Calculated properties

Task: estimate the LAK on r2SCAN geometries result for an O atom (bonded to 4 Zn; 3.01 Å from the defect) at an O vacancy holding one H (charge +1; as H on metal; the missing O was bonded to 1 In and 3 Zn; nearest metals Zn at 1.7 Å, In at 2.2 Å, Zn at 2.4 Å, Zn at 2.5 Å and In at 3.3 Å) in amorphous In-Zn oxide (In:Zn = 1:1) (remark: such values missed their lab check; a learned potential made the glass).
Answer: oxygen-17 quadrupolar coupling C_Q 2.63 MHz

Task: estimate the RPBE on rescaled rev-vdW-DF2 geometries result for the γ-TiAl(110) slab with one Mg-for-Al substitution 2.7 Å from its Al-terminated surface (indexing convention: 4 atoms per unit cell) (remark: the same calculation in rev-vdW-DF2 missed its lab check on pure metals).
Answer: substitution energy of Mg for Al relative to bulk Mg and bulk Al 1.27 eV and solute segregation energy (zero at the corresponding site 5.5 Å deep, negative where this site is more stable) -0.06 eV

Q: What does r2SCAN+rVV10 on rescaled rev-vdW-DF2 geometries give for a single Br-for-Al substitution in the terminating Al plane of Al3Ti(110) (structural relaxation displaces bromine from the site) (remark: the same calculation in rev-vdW-DF2 missed its lab check on pure metals)?
A: The Br-for-Al substitutional energy with μ(Br) = E(HBr, gas) − ½E(H2, gas) and μ(Al) = E(solid Al) per atom is -0.55 eV and the solute segregation energy (zero at the corresponding site 5.4 Å deep, negative where this site is more stable) is -2.82 eV.

Task: estimate the ωB97M-V//ωB97X-D3(BJ) result for the gas-phase dissociative electron attachment e⁻ + Pt(PF3)3 → Pt(PF3)2 + PF3⁻ (remark: not checked against measurements).
Answer: thermochemical threshold at 0 K 1.73 eV